Simulation summary

rev-vdW-DF2 run on otherwise H-covered Si(110), band of the Si-H stretch of SiH bonded to Ge and two Si (one mode per cell) beside the reacting site before the step GeH4(g) → GeH3* + H* (at two bonded surface atoms (bare Ge and bare Ge)), 1.3 nm² cell finished: mean bond length ⟨r⟩ of the stretching bonds = 1.511 Å
RPBE run on 6-atom Nb cluster on bare CoSi2(111), ending in a Si-Co-Si trilayer, lowest form found, unreacted with the surface (remark: the same calculation in r2SCAN+rVV10 missed its lab check; a larger cell may hold a lower, longer shape; rests on an intact structure that is metastable against reacting with the surface) finished: adatom detachment energy (one atom, final state an isolated adatom) = -0.71 eV, ΔE of fission into supported clusters of size 4 and 2 = 0.38 eV, ΔE of fission into supported clusters of size 3 and 3 = -0.67 eV
TASK on r2SCAN geometries run on InSb (F-43m) with Ge on 6.25% of the In sites (9.0×10²⁰ cm⁻³), periodic array of neutral dopants, at the undoped r2SCAN+rVV10 lattice, no spin-orbit coupling (remark: not checked against measurements; one dopant per cell can't show mixed charge states) finished: free-electron count per dopant = 1
r2SCAN meta-GGA run on substitutional gallium on an ruthenium site in a-Ru80P20, mean over sites (remark: a learned potential made the glass) finished: electrons lost by Ga according to Bader charge analysis = 0.50 e, Bader volume of Ga = 11.6 Å^3, atomic magnetic moment of Ga = 0 Bohr magnetons, nearest-neighbor distance of Ga = 2.52 Å
DD-PBE0 on HSE06 geometries run on hexagonal GaN, B–Sc complex (B_Ga–Sc_Ga), charge +1, spin 1/2, about Cs symmetry, nucleus: Ga with 4 N at 1.92 to 2.03 Å, 5.22 Å from the atom with the most spin, mean of 2 alike (remark: the isotropic part lacks core polarization) finished: ⁶⁹Ga isotropic hyperfine coupling = -10.1 MHz, ⁶⁹Ga anisotropic hyperfine parameter b (A∥ = a + 2b) = 0.88 MHz
r2SCAN meta-GGA run on amorphous indium-gallium oxide (1:1 In:Ga), In atom (with a share of the trapped electrons; neighbours O at 2.05, 2.23, 2.31 and 2.41 Å; nearest metal In at 2.70 Å; 3.71 Å from the defect) at interstitial H (charge -1; as a hydroxyl; nearest metals Ga at 2.3 Å, Ga at 2.6 Å, In at 2.6 Å, In at 2.9 Å and Ga at 3.1 Å) (remark: not checked against measurements; a learned potential made the glass; metals trap two of the electrons, and in HSE06 such forms are almost never as stable as charge +1; includes a lasting rearrangement of the glass; without the cell's charged background, about 0.2 eV higher per unit of positive charge; with the core hole its sign may differ) finished: In 1s binding energy shift without final-state effects, relative to the In average in the defect-free film = 0.30 eV, In 1s binding energy shift in the initial-state approximation, relative to the same atom without the defect = 0.09 eV
HSE06-D3(BJ)//r2SCAN+rVV10 with a ωB97M-V cluster correction run on (101) surface of α-cristobalite SiO2 with 4.9 Q³ silanols per nm², reaction O-SnI3* + H2O → O-SnI2(OH)* + HI (co-reactant's ligand exchange; following O-H* + SnI4 → O-SnI3* + HI; the grafted Sn is bonded to one O of the surface), 1.63 nm² cell (remark: not checked against measurements) finished: ΔE_ads of the pre-reaction complex (negative when bound) = -0.80 eV, ΔE_rxn (separated reactants → separated products) = 0.72 eV, energy of reaction with all products still adsorbed, relative to the isolated reactants = 0.28 eV, energy required to desorb the gaseous product = 0.44 eV
HSE06 hybrid DFT run on alpha-Al2O3, F–Zn complex (F_O–Zn_Al), charge -1, spin 1/2, about C1 symmetry, nucleus: O with 4 Al at 1.86 to 1.98 Å, 3.17 Å from the atom with the most spin (remark: this charge is never the stable one) finished: a_iso(¹⁷O) = -99.4 MHz, electron–nuclear dipolar coupling constant T for ¹⁷O (A∥ = A_iso + 2T) = -5.73 MHz, electric quadrupole interaction constant eQV_zz/h of O-17 = 2.28 MHz, EFG asymmetry parameter η = 0.43, ∫(ρ↑ − ρ↓) dV over the atom's Voronoi cell = 0.071 electrons, net s-electron spin within the atom's projector augmented-wave sphere = 0.010 electrons